Simulation summary

crystal & symmetry & system & functional & remark & result \\
\hline
diamond cubic Si & Fd-3m & interstitial Be, charge +2, Td symmetry, atom: the defect's Be, with 10 Si as neighbours & HSE06 at r²SCAN's lattice & - & Einstein frequency along the stiffest axis (all other atoms fixed, 64-site supercell, single k-point) 228 cm⁻¹ \\
alpha-quartz silica & P3221 & C atom occupying an O lattice site complexed with a C atom occupying a Si lattice site, charge +2, C1 symmetry, atom: the other of the defect's two C, with 1 O, 1 C and 1 Si as neighbours & r²SCAN & - & Einstein wavenumber ν̃_E in the stiffest direction with the remaining atoms held fixed 1215 cm⁻¹; middle principal Einstein frequency of the atom with the rest of the lattice held fixed 848 cm⁻¹; Einstein wavenumber along the softest principal axis (all other atoms fixed) 598 cm⁻¹ \\
monoclinic HfO2 & P21/c & N on O's site next to Si on Hf's site, charge +3, at a 3-fold site of O, C1 symmetry, atom: the defect's N, with 2 O, 1 Si and 1 Hf as neighbours & r²SCAN & - & Einstein wavenumber ν̃_E in the stiffest direction with the remaining atoms held fixed 839 cm⁻¹; middle principal Einstein frequency of the atom with the rest of the lattice held fixed 631 cm⁻¹; Einstein wavenumber along the softest principal axis (all other atoms fixed) 576 cm⁻¹ \\
4H-silicon carbide & - & Al atom occupying a Si lattice site complexed with a B atom occupying a Si lattice site, 4H polytype, charge 0, Cs symmetry, atom: the defect's B, with 3 C as neighbours & r²SCAN & the structure may be metastable in r2SCAN & Einstein wavenumber ν̃_E in the stiffest direction with the remaining atoms held fixed 769 cm⁻¹; middle principal Einstein frequency of the atom with the rest of the lattice held fixed 690 cm⁻¹; Einstein wavenumber along the softest principal axis (all other atoms fixed) 465 cm⁻¹ \\
β-silicon nitride & P63/m & B atom occupying a Si lattice site complexed with Si on the N site, charge +1, C1 symmetry, atom: the defect's B, with 3 N and 1 Si as neighbours & PBEsol at r²SCAN's lattice & - & Einstein wavenumber ν̃_E in the stiffest direction with the remaining atoms held fixed 880 cm⁻¹ \\